DFT results

crystal	symmetry	system	functional	remark	result
initially bare Cu(111), then modified (added O: 4.6 per nm²)	-	recoil ejection of Cu from the surface, kick along the outward normal to the Cu atom, which has 9 Cu-Cu and 1 Cu-O bonds to the surface and lies 1.10 Å below the highest atom, 0.66 nm² cell at 0 K, one trajectory after a recoil of 6.947 eV	r²SCAN molecular dynamics	-	potential energy change ΔV at 13.01 fs along the trajectory 0.54 eV; potential energy change ΔV at 23.59 fs along the trajectory 0.78 eV; potential energy change ΔV at 36.99 fs along the trajectory 1.89 eV; potential energy change ΔV at 49.1 fs along the trajectory 2.78 eV; potential energy change ΔV at 65.36 fs along the trajectory 3.60 eV; potential energy change ΔV at 83.3 fs along the trajectory 4.15 eV
a Si dangling bond (backed by two N and one O) near the interface of Si2N2O on Si(001)	-	3.4 Å into the amorphous Si2N2O from interface 2, total charge 0, reaction: Si• + HF → Si-F + H	r²SCAN+rVV10	one path at one site in one model; an end point may not be fully relaxed; not checked against measurements	ΔE(∞), reactants and products each at infinite separation -0.11 eV
added fluorine atom in amorphous Ta50C25N25	-	mean over cells, at the most stable site	r2SCAN	a most stable site has a host atom moved to another place, and a lower one may have been missed; a learned potential made the glass	fluorine–host closest-approach distance 2.15 Å; coordination of F 4
fluorite CaF2	-	Pt interstitial, in the lowest form on its migration path	PBEsol	a rival form or path lies close; not checked against measurements	P_min (q = 0), lowest principal value of the elastic dipole tensor Pij (P > 0 for expansion) 10.4 eV; second-largest principal component of the elastic dipole tensor for charge state 0 (positive if the defect expands the lattice) 16.2 eV; largest principal value of the elastic dipole tensor in charge state 0 (positive for lattice expansion) 24.2 eV
Ge at the coincidence interface of Ru(0001) with Ta-terminated WC-type TaN(0001)	-	one solute atom per 1.01 nm², matched at 16:13 surface cells, rotated by 13.9°, TaN strained by 2.2% and 2.2%	RPBE	the same calculation in r2SCAN missed its lab check; an idealized interface, with no sites tried inside the TaN; the conductor would break within itself first	Δ(2γ_int) per solute atom in the Rice-Wang model, solute on the Ru fracture surface (negative = embrittling) -0.98 eV
amorphous indium gallium zinc oxide with an atomic ratio of In:Ga:Zn = 2:1:2	-	O atom (bonded to 1 In, 1 Ga and 2 Zn at 1.90 to 2.42 Å), defect-free, quenched sample 7	HSE06 on r²SCAN geometries	such values missed their lab check; a learned potential made the glass	electric quadrupole coupling constant C_Q of the O-17 nucleus -1.88 MHz
reaction Ru(chd)(CO)3(g) + 1/3 O3(g) → Ru(s) + C6H6(g) + 3 CO(g) + H2O(g)	-	chd: 1,3-cyclohexadiene	optB88-vdW//rev-vdW-DF2	this method missed its lab check, putting depositions too far uphill	electronic energy of reaction -0.36 eV; Gibbs reaction energy at 200 °C, all gases at 1 bar each -3.09 eV; Gibbs reaction energy at 300 °C, all gases at 1 bar each -3.61 eV; Gibbs reaction energy at 400 °C, all gases at 1 bar each -4.13 eV
NiAl	Pm-3m	adsorbed atomic H on the (110) surface, unreconstructed, with the step along [1-11], on the vicinal (5 4 -1) surface with terraces 10.5 Å wide, one H per 9.9 Å of step	r²SCAN+rVV10 on rescaled PBEsol geometries	this method missed its lab check	step-edge binding energy Eb (most favourable terrace site to most favourable step site, positive for attraction to the step) 0.09 eV; step energy change Δβ per unit length (H moved from terrace to step) -9 meV/Å; log10 of the step-to-terrace site occupancy ratio (most stable site of each, dilute Boltzmann estimate at 25 °C) 1.5; log10 of the step-to-terrace site occupancy ratio (most stable site of each, dilute Boltzmann estimate at 200 °C) 1.0; log10 of the step-to-terrace site occupancy ratio (most stable site of each, dilute Boltzmann estimate at 400 °C) 0.7
uncovered β-Mo2N (001) surface	-	ordered monolayer of the thiol C8H18S (R-SH → RS* + ½ H2, R = octyl), 3.69 molecules per nm², 2 per cell	BEEF-vdW on rev-vdW-DF2 geometries	this kind of calculation missed its lab check; r2SCAN+rVV10's magnetism here may be an artefact; such changes were mostly too negative	work function shift relative to the uncoated surface -0.82 eV
TiN(111), with a full layer of NH in the places of the next N	-	surface Ti atom (bonded to 3 N, and to 2 O of the adsorbate; 0.9 Å above the adsorbate-free surface's top heavy atom) beside intact adsorbed RuO4, coverage 1.08 per nm²	RPBE ΔSCF on r²SCAN+rVV10 geometries	its lab check passed, but had no case like this; an idealized termination; its calibration, in a metal, may not carry over; a bond of the surface opens	Ti 2p3/2 core-level binding energy relative to EF (calibrated against one experimental peak) 455.56 eV
TiSi	No. 62	S interstitial migration, in the fastest direction, along [010]	PBEsol + harmonic transition-state theory on rescaled r²SCAN geometries and vibrations	not checked against measurements; most of the impurity would be trapped at vacancies, so a measured diffusivity would be lower	log10 of the diffusion coefficient in m²/s at 100 °C -27.7; log10 of the diffusion coefficient in m²/s at 400 °C -18.1; log10 of the diffusion coefficient in m²/s at 800 °C -13.7; diffusion Ea (local Arrhenius slope, 400 °C) 1.58 eV; log10 of the diffusion pre-exponential factor D0 (m²/s) at 400 °C -6.3
amorphous In-Ga-O with In:Ga = 2:1	-	Ga atom (bonded to 4 O; 3.94 Å from the defect) at an O vacancy (charge +2; the missing O was bonded to 3 In; nearest metals In at 2.3 Å, In at 2.6 Å, Ga at 2.9 Å, In at 3.3 Å and Ga at 3.4 Å)	HSE06 on r²SCAN geometries	such values missed their lab check; a learned potential made the glass	C_Q(⁷¹Ga) -18.0 MHz
bare Ir(111) surface	-	reaction WCl4* → WCl3* + Cl* (further dissociation; following WCl5 → WCl4* + Cl*; the grafted W is bonded to four Ir of the surface), 1.02 nm² cell	r²SCAN+rVV10	not checked against measurements	ΔrE -0.10 eV; energy of reaction to the product, lowest-energy site found -0.18 eV
H interstitial in an amorphous Sn-Zn mixed oxide (Sn:Zn = 1:2 by moles of metal)	-	Fermi level at the conduction band minimum, against ½H2	r2SCAN	a learned potential made the glass; the activation energy is too high, to judge by measurements on In-Ga-Zn oxides	standard deviation among samples of the sum E_f(most stable site) + long-range Em, charge +1 0.12 eV
CH3O on acac-precovered Mo(110) (2.3 acac/nm²)	-	1.75 nm² cell, acac: acetylacetonate	optB88-vdW//rev-vdW-DF2	the same calculation in rev-vdW-DF2 missed its lab check on clean surfaces; the layer has a lower arrangement that the search missed; the clean surface's cell may differ in width	shift in adsorption energy vs. the clean surface (positive if weaker) 0.31 eV
a-SiO2 with OH coverage of 4.1 nm⁻²	-	C atom (in C2H6NZr; bonded to 3 H and N; one of 2 alike) of the adsorbed product of the step O-H* + (O)2Zr(NMe2)2* → (O)3Zr(NMe2)* + HNMe2 (earlier: Zr(NMe2)4 binds at O-H and loses NMe2 as HNMe2, then the grafted group loses NMe2 as HNMe2 to another O-H), coverage 0.69 per nm²	r²SCAN ΔSCF on r²SCAN+rVV10 geometries	not checked against measurements; one small patch, and a learned potential made the glass; the surface is metastable, as it has a lower form; the product may have lower forms	C 1s core-level binding-energy shift relative to C bonded to 3 H and N in gaseous Zr(NMe2)4, averaged over 8 such atoms 0.58 eV; initial-state part of the C 1s shift (relative to C bonded to 3 H and N in gaseous Zr(NMe2)4, a mean over 8 such atoms) 0.97 eV; core-hole screening (final-state) term of the C 1s binding energy shift w.r.t. C with 3 H and one N neighbors in gas-phase TDMAZ, a mean over 8 such atoms -0.39 eV
a shorted capacitor of polar (Pca21) Hf0.5Zr0.5O2 (001) between W(110) electrodes	-	8 cation planes thick, ordered alloy, bcc W strained to fit the film, abrupt single-domain model, polarization counted from cubic fluorite, with 1/2 O added for each outermost cation at its top interface, polarized toward the top interface	r²SCAN+rVV10	not checked against measurements	normal component of the electric field within the film (negative if directed against the polarisation) -0.2 MV/cm
otherwise clean GaN(10-10)	-	reaction NH3(g) + CH3* → NH2* + CH4(g) (exchange with a surface group; the molecule's H atom bonds to the surface group's C atom, and the rest of the molecule stays on the surface) at a surface B atom next to N, a neighbouring N bears H, 1.32 nm² cell	ωB97M-V//r²SCAN+rVV10	not checked against measurements	activation energy from the adsorbed state 2.07 eV; relative energy of the transition state (zero = separated reactants) 0.42 eV; reverse barrier height with respect to the products in their adsorbed state 1.47 eV
4H-SiC	-	pair made of a Si-site vacancy and the F interstitial, 4H polytype, charge -3, Cs symmetry, local vibrational mode: the only one, mainly a stretch of C-F	RPBE at r²SCAN's lattice	may lie within the host's longitudinal optical band	harmonic frequency ω 970 cm-1
antipolar orthorhombic (Pbca) HfO2 with N on 3.12% of the anion sites and compensating vacancies on 1.56% of the O sites	-	clamped to the polar phase's (001) plane at 0% biaxial strain, in its own lowest orientation, Hf32O61N2 cell	r²SCAN+rVV10	not checked against measurements	energy relative to the polar orthorhombic Pca2_1 film -14.8 meV per formula unit
aqueous oxidation of the Si-P bond of SiH2(OH)-PH2 (a cluster model of phosphorus-doped silicon) by H2O2 with HF	-	3 further explicit waters, etchant at 1 mol/L, its parts already together, an alternative to the lowest path found, multistep oxidation	ωB97M-V/C-PCM//B3LYP-D4	this method missed its lab check	Gibbs free energy barrier at 25 °C (largest rise from the reactants or any preceding minimum) 107.2 kJ/mol
monoclinic HfO2	-	pair made of a Lu substitutional on Hf and a Nb substitutional on Hf, in its lowest form at each charge	r2SCAN	its two charges lie on unlike sites or axes; not checked against measurements	E(-/0) - E_VBM 3.40 eV; pressure coefficient of ε(0/-1) − EV 19 meV/GPa; pressure derivative of the (0/-1) level depth below the conduction-band minimum -13 meV/GPa
Si32C16O48H32 supercell representing OSG (SiCOH) with one CH2 bridge per three oxygen bridges	-	reaction Si-C + HBr → Si-Br + H-C of one molecule with one Si-C bond, at one 1.85 Å bond picked as typical, with the attacked Si bonded to 2 O and 2 C, and the leaving C to 2 H and 2 Si at angles of 110°, 110° and 111° to the bond, before the molecule comes	r²SCAN+rVV10	the glass is a bond-switching model	q_Bader(attacked Si) 3.03 e; Bader charge of the leaving carbon -1.45 e
uncovered (111) face of CoSi2 with a terminal silicon–cobalt–silicon trilayer	-	Br atom (bonded to Si and Co of the surface; one of 2 alike) of reacted SiBr4 (split into Br2Si (on Co and Si) and 2 × Br (on Co and Si)), coverage 0.91 per nm²	RPBE ΔSCF on r²SCAN+rVV10 geometries	not checked against measurements; other products may be lower	Br 3d5/2 binding energy shift relative to Br bonded to Si in gas-phase SiBr4 (work function of the adsorbate-free surface added) -2.39 eV
parallel bilayer of CdI2 with its upper layer shifted 7/12 of the cell's long diagonal from AbC CaB stacking	-	sites lettered from the bottom, anions in capitals, AbC AbC is at 1/3	r²SCAN+rVV10	not checked against measurements	total energy relative to the AbC AbC-stacked bilayer 10.32 meV per unit cell; vertical distance between the nearest atomic planes of adjacent layers 3.587 Å
hydroxylated hexagonal La2O3(0001) at a coverage of 10.0 OH per nm²	-	reaction OH* + tBuOH → OtBu* + H2O (surface group's replacement), 1.20 nm² cell	HSE06-D3(BJ)//r²SCAN+rVV10	not checked against measurements; no saddle was found; the barrier may be largely the molecule's release from another site; the product isn't quite the equation's	activation energy from the adsorbed state 1.11 eV
missing germanium atom near the interface of pseudomorphic Si0.5Ge0.5 on Si(001)	-	2.1 Å into the Si0.5Ge0.5 from interface 1, at a site bonded to 4 Si, Fermi level at the VBM of Si0.5Ge0.5, against Ge	HSE06	one site in one model; a nearby site is lower; a lower state of another sort isn't counted; not converged with the cell's size; not checked against measurements	E_f (q = -2) 4.34 eV
intermediate of the gas-phase protolysis Ti(CH3)2Cp2 + HI → Ti(CH3)2CpI + CpH	-	singlet, whose only reacting bonds are the old Ti-C and the new H-C	ωB97X-D3(BJ)	-	entropy relative to the separated reactants at 298 K and 1 bar -131.1 J/(mol K); Hirshfeld charge of the first reactant fragment 0.49 e
WO2Cl2(ads) on Si-terminated t-WSi2(112) (Cl precoverage = 8.0 nm⁻²)	-	1.24 nm² cell	r²SCAN+rVV10//rev-vdW-DF2	the same calculation in rev-vdW-DF2 missed its lab check on clean surfaces; the surface itself rearranges; the layer rearranges into a higher form than its reference, and a lower one may exist; an adsorbed state may be short-lived; the layer has a lower arrangement that the search missed; may include a further rebuilding of the surface	adsorption energy E_ads (negative = bound) -1.16 eV
aqueous [CrO3(H3PO4)]	-	tetrahedral, singlet, ligand bound by 1 phosphoryl O, protonated at phosphoryl O ×3; ligand, in any protonation state: phosphate	B3LYP-D4/C-PCM with no outer waters	-	Cr–phosphoryl O bond length 1.877 Å; bond length R(Cr–O_oxo) 1.591 Å
β-Si3N4(0001) with 6.0 NH2 and 6.0 NH per nm²	-	band of the bend of NH bonded to two Si (the highest in wavenumber of 3 such; one mode per cell) at the reacting site after the step N-H* + Si(nPr)Cl3 → N-Si(nPr)Cl2* + HCl, 1.5 nm² cell	rev-vdW-DF2	such values missed their lab check in r2SCAN+rVV10; the product may have lower forms	harmonic frequency ω 1268 cm-1
hydroxylated monoclinic ZrO2(-111), with 4.5 bridging OH per nm²	-	C atom (bonded to 2 H and 2 C; one of 2 alike) of intact adsorbed butanal, coverage 0.75 per nm²	HSE06 ΔSCF on r²SCAN+rVV10 geometries	its lab check passed, but had no case like this; a bond of the surface opens	BE(C 1s) relative to E_vac of the surface prior to adsorption (single-line experimental calibration) 289.72 eV